Calculated properties

Crystal; Space group; Method; Elastic Debye temperature [K]
AuAg7Ge2Sb; Cm; DFT-r2SCAN; 159.1
Sr2AgPdNi7Au; P-6m2; MACE-MPA-0 (machine-learned potential); 310.4
CuCo3Pd4O8; R-3m; CHGNet 0.3.0 (machine-learned potential); 284.9
B4NP2As; Cm; DFT-PBEsol; 830.5
Y4Au4SiGe3; Cm; DFT-r2SCAN; 271.1
Cs3RbNa2As2; P3m1; DFT-PBEsol; 138.8
Ga2CuAsSe2; Cmc21; DFT-PBEsol; 274.8
AlW2Nb; Immm; DFT-PBEsol; 279.5
TlCdZnAgS4; I-4; DFT-r2SCAN; 212.1
Y2SeSTe; Imm2; DFT (LDA); 248.5
Na3Cs2Br5; C2/m; PET-OMat-S+D3(BJ) (machine-learned potential); 150.0
NiPd5Si3; Amm2; MACE-MPA-0 (machine-learned potential); 294.6
GaIn4PSb4; Cm; PET-OMat-S+D3(BJ) (machine-learned potential); 209.5
Al3InAs4; Pmm2; DFT-r2SCAN; 353.2
ZnCaSiGeN4; I-4; MACE-MPA-0 (machine-learned potential); 554.0
SrPbBa2O4; Cmmm; DFT-PBEsol; 307.2